DFT results

monoclinic zirconia in P2$_1$/c, C-C pair ($\mathrm{C_{O}}$–$\mathrm{C_{O}}$), charge -1, spin 1/2, on the O site with 4 Zr at a mean 2.21 Å and the O site with 3 Zr at a mean 2.09 Å, about C1 symmetry, nucleus: Zr with 5 O at 2.04 to 2.51 Å and 2 C at 2.14 to 2.18 Å, 2.18 Å from the atom with the most spin
functional: r2SCAN on HSE06 geometries
remark: hardly checked against measurements for such a metal; this charge is never the stable one; much of the isotropic part may be the PAW potential's error; the isotropic part is numerically unsure by about 3 MHz; the orbital term is left out, and may be large; the isotropic part lacks core polarization; in a test radical the isotropic part was over 25% off the all-electron value
isotropic component of the ⁹¹Zr hyperfine tensor: 10.7 MHz

rock salt ZnO with Li on 4.17% of the cation sites and Sc on 4.17% of the cation sites, stress-free, one quasi-random Zn44Li2Sc2O48 cell
functional: r2SCAN meta-GGA
remark: the same calculation in HSE06 missed its lab check
computed electronic band gap (counting any defect levels): 1.8 eV

bare (111)-oriented platinum surface, ordered monolayer of the sulfonic acid C12H26O3S (R-SO3H → RSO3* + ½ H2, R = dodecyl)
functional: r2SCAN+rVV10 on rev-vdW-DF2 geometries
remark: this kind of calculation missed its lab check; at one density or more, includes a rearrangement of the surface
grafting density σ with minimum energy per molecule (σ = 3.75, 4.28 or 5): 4.28 molecules/nm²

a bilayer of ZrSSe (Se-Zr-S from the bottom) on GaSe in AbbA BcA stacking, sites lettered from the bottom, anions in capitals, strained to a common lattice
functional: rev-vdW-DF2
remark: not checked against measurements
potential step (top vacuum minus bottom vacuum): -63.0 mV
rigid-layer shear mode frequency: 15.9 cm-1
interlayer breathing frequency ω$_{LB}$ in the rigid-layer model: 31.0 cm-1

interstitially incorporated K in amorphous Ru$_{72}$B$_{28}$, relaxed from the largest voids, mean over sites
functional: PBEsol on r2SCAN geometries
remark: not checked against measurements; a learned potential made the glass; other atoms move most in some hops
solution energy at the transition state of the lowest-barrier hop (bulk K reference): 7.27 eV

freestanding HfO$_2$ membrane with (111) faces and 5 cation layers, derived from the cubic Fm-3m polymorph, with 2 × (O replaced by 2 F) on each face per 44 Å² cell
functional: r2SCAN+rVV10
remark: not checked against measurements; the film left that phase as it relaxed, and what it became depends on the search
cation Bader charge averaged over cation layer 1 on both sides (layer 1 = outermost): 2.68 e
cation Bader charge averaged over cation layer 2 on both sides (layer 1 = outermost): 2.66 e
cation Bader charge averaged over cation layer 3 on both sides (layer 1 = outermost): 2.66 e

cyclo[CH2CH2CH2CHCH] adsorbed on Mo/N-terminated β-Mo2N(001)
functional: detailed balance with unit sticking on optB88-vdW//rev-vdW-DF2
remark: the same calculation in rev-vdW-DF2 missed its lab check on binding energies
log10 of the thermal desorption rate constant k$_{des}$ in s⁻¹ at 200 °C: 0.7
log10 of the thermal desorption rate constant k$_{des}$ in s⁻¹ at 300 °C: 3.8
log10 of the thermal desorption rate constant k$_{des}$ in s⁻¹ at 400 °C: 5.9

beta-Ga2O3 in C2/m, Cl on O's site next to Li on Ga's site, charge 0, spin 1/2, on the Ga site with 4 O at a mean 1.84 Å and the O site with 3 Ga at a mean 1.91 Å, about C1 symmetry, nucleus: Ga with 4 O at 1.83 to 1.86 Å, 3.22 Å from the atom with the most spin
functional: HSE06 hybrid DFT
Voronoi spin population of the atom: -0.003 electrons
s-orbital spin population in the atom's PAW sphere: -0.001 electrons
local p-channel spin population (PAW-sphere projection): -0.002 electrons
d-projected spin magnetization within the atom's PAW sphere: 0.001 electrons